First-principles data

Q: What does r2SCAN ΔSCF on r2SCAN+rVV10 geometries give for a Hf atom (in C6H17HfN3; bonded to 3 N, and to 2 N of the surface) of reacted Hf(NMe2)4 (split into C6H17HfN3 (on N and Si), H (on N) and C2H6N (on Si)) on clean (10-10) surface of β-Si<sub>3</sub>N<sub>4</sub> (surface coverage 0.76 nm⁻²) (remark: its lab check passed, but had no case like this; its calibration, in a metal, may not carry over; other products may be lower; less sure, as electrons probably drifted into a level that the hole pulls down; less sure for a transition metal in a compound)?
A: The Hf 4f7/2 BE (vs. E<sub>vac</sub> of the adsorbate-free surface, one-point calibration to experiment) is 22.08 eV.

Q: What does DFT (r2SCAN) give for interstitial H near the interface of SiO2 on relaxed Si0.5Ge0.5(001) (1.0 Å from interface 2 on the a-SiO<sub>2</sub> side, q = +1: 1 Ge + 1 Si neighbours, q = -1: 1 Si neighbours) (remark: one site in one model; shallow levels aren't counted)?
A: The stable charge state at the VBM of Si<sub>0.5</sub>Ge<sub>0.5</sub> is 1 e and the thermodynamically stable charge state at E<sub>F</sub> = E<sub>CBM</sub> in Si<sub>0.5</sub>Ge<sub>0.5</sub> is -1 e.

Task: estimate the r2SCAN-D4//ωB97X-D3(BJ) result for the reactant complex of the gas-phase protolysis Ta(CH3)3Cl2 + N2H4 → Ta(NH2NH)(CH3)2Cl2 + CH4 (singlet) (remark: not checked against measurements).
Answer: H<sub>rel</sub> (298 K, separated reactants as zero) -53.1 kJ mol⁻¹

Task: estimate the LDA on r2SCAN+rVV10 geometries result for a free-standing (101) film of 8 cation layers cut from monoclinic (P21/c) Hf0.5Zr0.5O2 (Hf and Zr in alternate planes, with 2 H2O taken up on each face per 41 Å² cell) (remark: not checked against measurements; sensitive to the arrangement of H).
Answer: size of the vacuum-level shift from one face to the other 0.01 eV

Q: What does harmonic transition-state theory on RPBE//rev-vdW-DF2 give for H<sub>2</sub>* + I* → HI* + H* over Mo(321) at an I precoverage of 6.3 per nm² (slab area 1.11 × 10⁻¹⁴ cm² per cell) (remark: an adsorbed state may be short-lived; only an estimate, as no saddle converged)?
A: The 200 °C forward rate constant per site at unit coverages, log10(k/s⁻¹) is -8.7, the 300 °C forward rate constant per site at unit coverages, log10(k/s⁻¹) is -5.7, the 400 °C forward rate constant per site at unit coverages, log10(k/s⁻¹) is -3.6 and the log10 of the reverse rate constant in s⁻¹ at 300 °C, per site at unit coverages is 4.7.

Q: What does r2SCAN+rVV10 give for the reaction O-WF5* + Me2NNH2 → O-WF4(NHNMe2)* + HF (co-reactant's ligand exchange; following O-H* + WF6 → O-WF5* + HF; the grafted W is bonded to one O of the surface) on (101) surface of α-cristobalite SiO<sub>2</sub> with 4.9 Q³ silanols per nm² (simulation box cross-sectional area: 1.63 nm2)?
A: The transition-state ν<sub>imag</sub> (lower bound) is 847 1/cm.

Q: What does rev-vdW-DF2 give for atomic H adsorbed on Ru(10-15) precovered with 11.8 B per nm² (1.35 nm² cell)?
A: The adsorbate net charge from Bader charge analysis is -0.23 e, the adsorption-induced work function shift Δφ is 0.00 eV and the highest harmonic wavenumber of the adsorbate is 1132 1/cm.

Task: estimate the DFT-PBEsol result for interstitial O at the asymmetric 35.4° grain boundary (1 -4 1)/(-11 -4 5) (Σ27) in fcc Ir (site ranked 40 of 123 from the most stable by a learned potential, 1.06 solute atoms per nm²) (remark: not checked against measurements; the solute changed the boundary's structure).
Answer: binding energy relative to the solute's most stable bulk Ir site, negative when bound -1.31 eV

Q: What does DFT (r2SCAN) give for amorphous indium gallium zinc oxide (In:Ga:Zn = 4:1:1 in atomic ratio) with interstitial oxygen (at a site where it rests at charge 0 as a peroxide ion, with O bonded to Zn at 2.08 Å, In at 2.16 Å, and O bonded to In at 2.18 Å, In at 2.31 Å, Zn at 2.36 Å) (remark: a learned potential made the glass; not checked against measurements, and a related check on crystals missed; the RPA puts such levels lower in energy; one site in one model)?
A: The (0/2−) level's depth below the conduction band minimum is 0.48 eV.

Task: estimate the HSE06 on r2SCAN+rVV10 geometries result for an NbOI2-type monolayer of NbOI2 (at +4% strain along the halogen-bridged axis with the other axis held, in a form with no polar shift, on the polar form's lattice) (remark: not checked against measurements).
Answer: energy relative to the polar phase 52.11 meV per 8-atom cell

Task: estimate the r2SCAN+rVV10 result for the reaction Si-O + H2 → Si-H + H-O of one molecule with one Si-O bond in SiOₓ glass (x = 1.5, simulated as Si<sub>44</sub>O<sub>66</sub>) (at one 1.66 Å bond picked for a low transition state, with the attacked Si bonded to 2 O and 2 Si, and the leaving O to 2 Si at an angle of 147° to the bond, in the product) (remark: the glass is a bond-switching model).
Answer: partial charge of the attacked silicon from Bader analysis 1.54 e, Bader effective charge of the departing O atom -1.46 e, net Bader charge on the reacting molecule's attacking H -0.65 e and AIM charge on the hydrogen atom being transferred 0.62 e

Task: estimate the PBEsol ΔSCF on r2SCAN+rVV10 geometries result for an O atom (in HOZn; bonded to H and Zn; accepting an H bond from O) of the adsorbed product of the step O-ZnEt* + H2O → O-Zn(OH)* + C2H6 (earlier: ZnEt2 binds at O-H and loses Et as C2H6) on hydroxylated rutile SnO<sub>2</sub>(110) slab, 4.7 terminal OH and 4.7 μ-OH per nm² (surface coverage 0.78 nm⁻²) (remark: not checked against measurements; the product may have lower forms).
Answer: O 1s binding energy shift relative to O bonded to 2 H in gas-phase H<sub>2</sub>O -3.57 eV